According to PBE, zinc telluride (110) in #216 (10.9 Å thick film) has a surface energy of 0.25 J/m2. When it is measured, the surface energy is 0.56 J/m² ((110) face, fracture energy, fracture experiments).
At the PBE level, a Cu-on-Zn substitution in chalcopyrite zinc germanium arsenide in #122 (12.5% Cu-doped) shows a calculated gap between filled and empty levels of 0.000 eV.
According to SevenNet-0 (machine-learned potential), an In-on-Sn substitution in SnSi<sub>2</sub> in #119 (site fraction 1/10) has a substitution energy of 0.34 eV.
According to PBEsol, the (100) surface of YSc3In2N6 in C2/m (14.6 Å film) has a surface energy of 2.23 J/m2.
According to rVV10, TaW<sub>2</sub>N<sub>3</sub> in #187 has a density of states within about 0.4 eV of the Fermi level of 0.468 states/eV per atom.
At the PBEsol level, In substituting for Au in hcp Au in P63/mmc (1 in 36) shows a substitution energy of -0.97 eV.
According to PBE, YPb<sub>2</sub>TaO<sub>6</sub> in #38 has a bulk modulus of 67 GPa.
According to PBEsol+U, chromium difluoride (010) in #14 (6.9 Å thick film) (remark: doubtful: it includes the strain energy of another functional's geometry) has a surface energy of 0.94 J/m2.